First-principles data

At the CCSD(T)//ωB97X-D3(BJ) level, the gas-phase insertion RuCl2(CO)3 + SiF2 → Ru(SiClF2)Cl(CO)3 (remark: the same calculation in ωB97M-V missed its lab check on transition metals' reaction enthalpies) shows an enthalpy change from reactants to products at 298 K of -293.6 kJ/mol.
At the HSE06 level, Si-site Ti adjacent to C-site O (Ti(Si)–O(C)) in 4H-SiC (4H polytype, charge -1, spin 1/2, on the hexagonal site of C and the quasi-cubic site of Si, about Cs symmetry, nucleus: Si with 4 C at 1.85 to 1.89 Å, 2.93 Å from the atom with the most spin, mean of 2 alike) (remark: the isotropic part lacks core polarization) shows an isotropic ²⁹Si hyperfine parameter A_iso of -22.4 MHz and an anisotropic HF interaction constant b for ²⁹Si (defined by A∥ = a + 2b) of -0.82 MHz.
At the ωB97M-V/SMD//B3LYP-D4 level, the breaking of the Si–O bond of Si(OH)2–O by HF accompanied by HCl in aqueous solution, in the Si(OH)2O(SiH2O) ring representing strained SiO2 (extra explicit H2O: 3, etchant: 1 mol/L, preassociated, mechanism: associative) (remark: this method missed its lab check; no saddle was found, so a constrained structure stands in for it; in ωB97M-V/SMD it lies below a neighboring minimum, so is no barrier from that side) shows a free-energy change from the separated reactants to the second transition state (Si–O bond scission accompanied by hydrogen transfer) at 25 °C of -24.7 kJ/mol.
According to ωB97M-V//ωB97X-D3(BJ), the reactant complex of the gas-phase oxidative addition Rh(CH2CHCH2)(CO) + HBr → RhH(CH2CHCH2)Br(CO) (singlet) (remark: not checked against measurements) has a ΔH(298 K) relative to separated reactants of -64.6 kJ/mol.
At the RPBE on r2SCAN geometries level, the recoil ejection of H2O from the surface of hydroxylated monoclinic HfO2(-111) surface (terminal OH 2.3 nm⁻², bridging OH 2.3 nm⁻²) after adding HF at 6.1 nm⁻² (H2O kicked as a whole along the outward surface normal, no covalent bonds to the surface, O outermost, 1.31 nm² cell, 0 K) (remark: not checked against measurements) shows a frozen-fragment dissociation energy for loss of neutral H2O of 0.57 eV.
At the ωB97M-V/SMD//B3LYP-D4 level, the aqueous cleavage of the Ge-Si bond of GeH2(OH)-SiH3 (a cluster model of SiGe) by water (helped by NH3) (3 further explicit waters, etchant at 1 mol/L, direct path with no adduct) (remark: this method missed its lab check) shows a ΔG_RC relative to isolated reactants (T = 25 °C) of 24.3 kJ/mol, a TS1 Gibbs energy at 25 °C referenced to the separated reactants (germanium–oxygen bond formation, germanium–silicon bond cleavage and hydrogen transfer) of 125.4 kJ/mol, a G_rel of the intermediate after bond scission and attachment of a new group to the center (25 °C, reference: separated reactants) of 111.6 kJ/mol, a ΔG(separated reactants → TS2) at 25 °C (H transfer) of 123.7 kJ/mol and a G(product complex) − G(separated reactants) at 25 °C of -1.8 kJ/mol.
According to PBEsol on HSE06 geometries, H at an interstitial site adjacent to Zr-site Al (H(i)–Al(Zr)) in HfZrO4 in Pc, No. 7 (polar orthorhombic phase, Hf and Zr in alternate (001) planes, charge -1, spin 1/2, about C1 symmetry, nucleus: O with 1 H at 0.98 Å, 1 Al at 1.94 Å, 1 Zr at 2.39 Å and 1 Hf at 2.40 Å, 2.39 Å from the atom with the most spin) (remark: this charge is never the stable one) has a ¹⁷O A_iso of -22.6 MHz, an anisotropic ¹⁷O hyperfine coupling constant b (A∥ = a + 2b) of -0.63 MHz, a quadrupolar coupling constant χ of oxygen-17 of -4.51 MHz and a spin-up minus spin-down electron count in the atom's Voronoi cell of 0.038 electrons.
According to r2SCAN+rVV10//rev-vdW-DF2, AlCl3* on Al/Co-terminated CoAl(110) precovered with 6.6 CO/nm² (A = 0.91 nm²) (remark: the same calculation in rev-vdW-DF2 missed its lab check on clean surfaces; the layer rearranges into a higher form than its reference, and a lower one may exist; an adsorbed state may be short-lived; it may split as it lands; the slab's lower magnetic state isn't used) has an adsorption energy relative to that on the clean surface (positive = destabilized) of 0.39 eV.
According to HISS, an N vacancy near the SiO2/polar-Al0.25Ga0.75N interfaces (3.2 Å into Al0.25Ga0.75N from interface 2, N-polarity (000-1) face of Al0.25Ga0.75N touching SiO2, 2 bonds to Al and 2 to Ga) (remark: one site in one model; includes a wider rearrangement of the stack; not converged with the cell's size; the same calculation in HSE06 missed its lab check) has a defect effective U parameter centered on charge state +2 of 0.12 eV, a defect effective U parameter centered on charge state +1 of 2.35 eV and a defect effective U parameter centered on charge state 0 of 0.17 eV.
According to r2SCAN ΔSCF on r2SCAN+rVV10 geometries, an O atom (in a molecule with no bond to the surface; bonded to H and C; accepting an H bond from O, donating an H bond to O) of intact adsorbed BuOH on α-cristobalite SiO2(101) with 2.4 OSiMe3 and 2.4 OH per nm² (coverage 0.61 per nm²) (remark: its lab check passed, but had no case like this; one of several forms of this termination) has a binding energy E_b of the oxygen 1s level with respect to the vacuum level of the surface without adsorbates (calibrated to one measured line) of 537.46 eV, an O 1s binding energy shift relative to the substrate peak of 0.20 eV, an initial-state component of the O 1s binding energy shift with respect to the substrate line of 0.05 eV and a final-state contribution to the O 1s core-level shift relative to the substrate peak of 0.15 eV.
At the binary-encounter-Bethe (BEB) theory on G0W0 levels//ωB97X-D3(BJ) level, gaseous TaCl4I (name: tetrachloroiodotantalum) (remark: not checked against measurements) shows a total ionization cross section at an incident electron energy of 100 eV of 21.9 Å², a total ionization cross section at an incident electron energy of 200 eV of 16.7 Å², a total ionization cross section at an incident electron energy of 500 eV of 9.45 Å² and a total ionization cross section at an incident electron energy of 1000 eV of 5.64 Å².
At the r²SCAN level, a vacant N site (Va(N)) in h-BN in P63/mmc, No. 194 (total magnetic moment 0 μB for q = +1 and 1 μB for q = 0) (remark: such barriers missed their lab check, and real ones can be far lower) shows a classical hole-capture energy barrier from the crossing of the configuration-coordinate curves, initial charge 0 of 1.18 eV and a Marcus-theory energy barrier to hole capture, initial charge 0 of 1.43 eV.
According to rev-vdW-DF2, the band of the antisymmetric N-H stretch of weakly hydrogen-bonded NH2 bonded to Hf and Si (one mode per cell) at the reacting site after the step N-H* + HfCl4 → N-HfCl3* + HCl on β-Si3N4(0001) covered with NH2 (6.0 nm⁻²) and NH (6.0 nm⁻²) (simulation cell of 1.5 nm²) (remark: such values missed their lab check in r2SCAN+rVV10; the product may have lower forms) has a harmonic frequency of 3447 cm^-1.
According to PBE0-D3(BJ)/SMD//B3LYP-D4, the aqueous-phase oxidation of Zn(OH)(H2O)2-TeH (a model cluster for ZnTe) with Br2 at the Zn-Te bond (explicit solvation by 3 extra waters, 1 molar etchant, oxidation in more than one elementary step) (remark: this method missed its lab check; includes the metal's uptake of water; the metal may hold too few waters) has a ΔG_RC relative to isolated reactants (T = 25 °C) of -1.5 kJ/mol, a Gibbs free energy of the first transition state (Te-Br bond formation) relative to the separated reactants at 25 °C of 4.4 kJ/mol, a Gibbs free energy of Int-1 referenced to reactants at infinite separation, bond whole, no new group besides water on the metal, T = 25 °C of -104.1 kJ/mol, a relative free energy of the second intermediate (reference: separated reactants), bond not yet broken, oxidant already split, no new ligand apart from water on the metal, 25 °C of -136.3 kJ/mol and a Gibbs energy of the third intermediate relative to the separated reactants (with the bond whole and no new group other than water on the metal after the oxidant has split, 25 °C) of -184.0 kJ/mol.
At the r2SCAN on RPBE geometries level, Ni on Fe's site at the 1/2⟨111⟩ edge dislocation in Fe in Im-3m (Burgers vector 1/2⟨111⟩, line along ⟨112⟩, glide plane (110), one defect per 7.0 Å of line) (remark: this method missed its lab check; relaxed with another moment than this method's; functionals differ widely in iron) shows a defect–dislocation binding energy, positive for attraction of 0.09 eV.
At the r2SCAN+rVV10//rev-vdW-DF2 level, SiF4* dissociation to SiF3* + F* on the CoSi2(110) surface exposing both Co and Si (remark: not checked against measurements) shows a ΔE of reaction with adsorbates at infinite separation of -0.48 eV.
According to HSE06 on r2SCAN+rVV10 geometries, orthorhombic antipolar Hf0.5Zr0.5O2 (space group No. 61, Pbca) containing lanthanum on 12.5% of its cation sites and charge-balancing oxygen vacancies on 3.12% of its O sites (epitaxial constraint: polar phase (001), biaxial strain -2%, orientation of lowest energy for this phase, 1 SQS, Hf14Zr14La4O62) (remark: not checked against measurements) has a ΔE relative to the m-phase film of -20.8 meV per formula unit.
At the transition-state theory on RPBE//r2SCAN+rVV10 level, the reaction Te(C2H5)2(g) → TeC2H5* + C2H5* (dissociative adsorption; TeC2H5 goes to the Sb atom and C2H5 to the Ga atom) at two bonded surface atoms (bare Ga and bare Sb) on bare GaSb(110) (surface supercell of 1.58 nm²) (remark: r2SCAN+rVV10 missed its lab check on barriers) shows a log10 k (s⁻¹) for barrier crossing from the adsorbed state, 400 °C of 1.5, a log10 k (s⁻¹) for barrier crossing from the adsorbed state, 550 °C of 3.7 and a log10 k (s⁻¹) for barrier crossing from the adsorbed state, 700 °C of 5.2.
According to r²SCAN, an O atom (neighbours Ga at 1.89 Å (which has 4 O), Zn at 1.93 Å (3 O), Ga at 1.96 Å (5 O); 2.99 Å from the defect) at an O vacancy (charge 0; the missing O was bonded to 2 Ga and 1 Zn; nearest metals Ga at 1.5 Å, Ga at 1.6 Å, Zn at 1.9 Å, Ga at 3.5 Å and Zn at 3.5 Å) in amorphous indium gallium zinc oxide with an atomic ratio of In:Ga:Zn = 1:3:2 (remark: such values missed their lab check; a learned potential made the glass) has a ¹⁷O quadrupolar coupling constant C_Q of 5.01 MHz and a quadrupolar asymmetry of 0.22.
At the PBEsol ΔSCF on r2SCAN+rVV10 geometries level, a Hf atom (bonded to 4 I, and to N of the surface) of intact adsorbed HfI4 on bare cubic TaN(100), distorted (coverage 0.65 per nm²) (remark: not checked against measurements; the thin slab distorts; the surface is metastable, as it has a lower form; the slab is probably too thin, so it may be 0.4 eV off; less sure for a transition metal in a compound) shows a XPS chemical shift of Hf 4f7/2 vs. Hf bonded to 4 I in HfI4(g) (adsorbate-free surface work function added) of -4.21 eV.
According to transition-state theory on rev-vdW-DF2 on r2SCAN+rVV10 geometries, one F atom on free-standing monolayer h-BN with a 21.8° tilt boundary of pentagons and heptagons, with B-B bonds (the relaxed defect's two sides differ, and one is called the upper) (remark: not checked against measurements; bonds of the sheet break open; rough, by a factor of ten or more; no tunnelling) has a log10 of the rate of crossing the barrier through the sheet in s⁻¹, from where it lands from above, 25 °C of -44.0 and a log10 of the rate of crossing the barrier through the sheet in s⁻¹, from where it lands from above, 400 °C of -12.6.
At the RPBE//rev-vdW-DF2 level, the splitting of surface-bound SiHCl3 into surface-bound SiCl3 and one hydrogen adatom on the Si termination of C54-TiSi2(111) precovered with N(CH3)2 at an areal density of 3.7 nm⁻² (A = 1.36 nm²) (remark: the barrier may be too high, as the path starts above the reactants' lowest state; the layer rearranges into a higher form than its reference, and a lower one may exist; DFT didn't follow the whole path; the clean surface's value is doubtful) shows a difference in gas-referenced transition-state energy between the covered and clean surfaces (covered − clean) of 1.71 eV.
According to B3LYP-D4/C-PCM, the first transition state in the aqueous cleavage of the Ti-O bond of Ti(OH)3-OTi(OH)3 (a cluster model of TiO2) by F⁻ (4 further explicit waters, etchant at 1 mol/L, a path on which the metal first binds the new group; at this point: Ti-F forms) has a d(Ti–O) for the bond to the leaving group of 1.773 Å, a magnitude of the unstable-mode frequency of 106 cm^-1, a Ti-F distance (forming bond) of 2.720 Å and an angle between the incoming and leaving groups at the reaction center of 77 °.
At the LAK on r2SCAN geometries level, an O atom (bonded to 2 In and 2 Zn; 3.75 Å from the defect) at an O vacancy holding one H (charge +1; as H on metal; the missing O was bonded to 2 In, 1 Ga and 1 Zn; nearest metals Ga at 1.8 Å, Zn at 2.1 Å, In at 2.2 Å, In at 2.5 Å and In at 3.4 Å) in amorphous indium gallium zinc oxide with an atomic ratio of In:Ga:Zn = 3:2:1 (remark: such values missed their lab check; a learned potential made the glass) shows a ¹⁷O quadrupolar coupling constant C_Q of -1.61 MHz.